Formula; Space group; System; Theory; Remark; Result
molybdenum hemicarbide (Mo₂C); Pbcn, #60; migration of the antimony interstitial, cell edges ordered a < c < b; r²SCAN; -; "Bader charge of Sb in the lowest-energy configuration -0.27 e; m_Sb, lowest-energy state 0 μB; relaxation volume in the lowest-energy state 23.2 Å^3; shortest Sb–Mo interatomic distance in the most stable configuration 2.46 angstrom; shortest Sb–C interatomic distance in the most stable configuration 2.84 angstrom"
zirconium disilicide (ZrSi₂); Cmcm, #63; antimony diffusing by the vacancy mechanism, replacing Si, paired with a vacancy on the Si sublattice, axis lengths c < a < b; r²SCAN; -; "QTAIM (Bader) net atomic charge of Sb at the saddle point -0.53 e; transition-state antimony magnetic moment 0 μB; relaxation volume ΔV_rel at the transition state 7.4 Å^3; shortest Sb-Si interatomic distance at the saddle point 2.74 angstrom; shortest Sb-Zr interatomic distance at the saddle point 2.85 angstrom"
α-cristobalite SiO2(101) with 4.9 single silanols per nm²; -; "Sb atom (in C8H24GeO2SbSi2; bonded to Ge and 2 Si) of the adsorbed product of the step O-Ge(OMe)3* + Sb(SiMe3)3 → O-Ge(OMe)2(Sb(SiMe3)2)* + SiMe3(OMe) (earlier: Ge(OMe)4 binds at O-H and loses OMe as MeOH), coverage 0.61 per nm²"; r2SCAN on r2SCAN+rVV10 geometries; the product may have lower forms; net Bader charge of the antimony atom in the ground state -0.28 e
interstitial Sb in amorphous Ti₃₅Al₁₅N₅₀; -; initial guess: largest voids, structure relaxed, mean across sites; r²SCAN; a learned potential made the glass; "Bader charge of Sb at rest -1.04 e; Bader atomic volume of Sb in the relaxed resting position 29.8 Å^3; local moment on the Sb atom at its resting site 0 μB; nearest-neighbour distance from Sb at its equilibrium position 2.47 angstrom"
dimolybdenum nitride (Mo₂N); I4₁/amd, #141; antimony atom occupying a nitrogen lattice site; r²SCAN; -; "q_Bader(Sb) -0.55 e; Sb magnetic moment 0 μB; relaxation volume 24.2 Å^3; closest Sb-Mo contact 2.43 angstrom; closest Sb-N contact 2.89 angstrom"